{"formula": "WSeS", "sg": "C2/m", "case": "freestanding sheet, 4L", "xc": "DFT-LDA", "ionization potential [eV]": 5.2}
{"formula": "GeBi2Te4", "sg": "R-3m", "case": "freestanding sheet, number of layers: 1", "xc": "DFT-LDA", "ionization potential [eV]": 5.3}
{"formula": "(110) InGaP2 surface", "sg": "Pmn2_1", "case": "3.6 Å thick film", "xc": "r²SCAN", "ionization potential [eV]": 4.8}
{"formula": "beta-GaAlO3", "sg": "C2/m", "case": "(100) surface, 17.7 Å film", "xc": "GGA-PBEsol", "ionization potential [eV]": 6.9}
{"formula": "Hf3S4Se2", "case": "neutral S on the Se site (SSe) (site 1 of 2) in a sheet, calculated in a cell of 27 atoms", "xc": "GGA-PBE", "ionization potential [eV]": 6.1}
{"formula": "argutite (GeO2)", "case": "(101) surface, 4.8 Å thick film", "xc": "GGA-PBE", "ionization potential [eV]": 8.9}
{"formula": "(11-20) BaTlSiH surface", "sg": "P3m1", "case": "6.8 Å thick film", "xc": "HSE06@PBE", "ionization potential [eV]": 4.0}
{"formula": "(11-20) rhombohedral GeTe surface", "case": "8.3 Å thick film", "xc": "HSE06@PBE", "ionization potential [eV]": 4.7}
{"formula": "(001) Al2Si2O7 surface", "sg": "C2/c", "case": "13.2 Å thick film", "xc": "GGA-PBE", "ionization potential [eV]": 6.9}
{"formula": "(10-10) KAlMo2O8 surface", "sg": "P-3m1", "case": "9.7 Å thick film", "xc": "HSE06@PBE", "ionization potential [eV]": 7.6}
{"formula": "(11-20) Si2GeSn surface", "sg": "P3m1", "case": "hydrogen-terminated film, 6.1 Å thick", "xc": "DFT-LDA", "ionization potential [eV]": 5.2}
{"formula": "SnGeC2", "case": "neutral C vacancy (VC) (next to 2 Ge and 1 Sn) in a sheet, calculated in a cell of 32 atoms", "xc": "GGA-PBEsol", "ionization potential [eV]": 4.4}
{"formula": "aurivilliusite (Hg2OI)", "case": "freestanding sheet, number of layers: 1", "xc": "vdW-DF-cx", "remark": "doubtful: the cell's symmetry or starting geometry may have kept it from a lower structure", "ionization potential [eV]": 5.4}
{"formula": "(100) Mg3F2Br4 surface", "sg": "I4/mmm", "case": "11.8 Å thick film", "xc": "GGA-PBE", "ionization potential [eV]": 7.3}
{"formula": "rock-salt CsCl", "sg": "Fm-3m", "case": "(001) surface, 6.9 Å film", "xc": "vdW-DF-C09", "ionization potential [eV]": 5.5, "measured": "CsCl (Pm-3m): ionisation energy = 7.71 eV (photoelectric threshold)"}
{"formula": "(001) Cs2CdF4 surface", "sg": "I4/mmm", "case": "22.3 Å thick film", "xc": "HSE", "ionization potential [eV]": 6.9}
{"formula": "(10-10) GaSc2N3 surface", "sg": "P-3m1", "case": "8.2 Å thick film", "xc": "GGA-PBE", "ionization potential [eV]": 4.2}
{"formula": "(001) γ-LiAlO2 surface", "case": "9.4 Å thick film", "xc": "LAK", "ionization potential [eV]": 6.7}
{"formula": "WMoS4", "sg": "Cm", "case": "freestanding sheet, 2L", "xc": "PBE+D3(BJ)", "remark": "doubtful", "ionization potential [eV]": 5.4}
{"formula": "rutile ZnF2", "sg": "P42/mnm", "case": "(110) surface, 13.6 Å film", "xc": "PBE0@PBE", "ionization potential [eV]": 10.7}
{"formula": "InGaSe2", "sg": "R3m", "case": "freestanding sheet, 3L", "xc": "MS2", "remark": "doubtful", "ionization potential [eV]": 5.9}
{"formula": "(010) In2GaAlN4 surface", "sg": "Cm", "case": "6.7 Å thick film", "xc": "GGA-PBE", "ionization potential [eV]": 5.5}
{"formula": "CdBrI", "sg": "P3m1", "case": "freestanding sheet, 4L", "xc": "HSE06@PBE", "remark": "doubtful", "ionization potential [eV]": 7.1}
{"formula": "(11-20) CaMgGe2Si2 surface", "sg": "R3m", "case": "7.7 Å thick film", "xc": "GGA-PBEsol", "ionization potential [eV]": 4.0}
{"formula": "(11-20) Cd2PCl surface", "sg": "P3m1", "case": "4.3 Å thick film", "xc": "GGA-PBEsol", "ionization potential [eV]": 5.7}
{"formula": "GeSi2", "sg": "C2/c", "case": "(001) surface, 9.7 Å film, hydrogen-capped", "xc": "HSE06@PBE", "ionization potential [eV]": 4.9}
{"formula": "(11-20) LaYO3 surface", "sg": "P3m1", "case": "7.6 Å thick film", "xc": "GGA-PBEsol", "ionization potential [eV]": 4.2}
{"formula": "Nb2O5", "case": "neutral O vacancy (site 1 of 5) in a sheet, 28-atom cell", "xc": "GGA-PBEsol", "ionization potential [eV]": 6.8}
{"formula": "InGaN2", "sg": "Cm", "case": "(010) surface, 5.0 Å film", "xc": "PBE0@PBE", "ionization potential [eV]": 6.5}
{"formula": "(001) β-Li2SO4 surface", "case": "7.9 Å thick film", "xc": "GGA-PBEsol", "ionization potential [eV]": 7.0}
{"formula": "(110) B2 KCl surface", "sg": "Pm-3m", "case": "13.6 Å thick film", "xc": "PBE+D4", "ionization potential [eV]": 5.4, "measured": "KCl (phase not stated): ionisation energy = 8.6 eV (valence band below vacuum level, electron absorption)"}
{"formula": "(11-20) InAlN2 surface", "sg": "P3m1", "case": "9.8 Å thick film", "xc": "PBE0@PBE", "ionization potential [eV]": 6.4}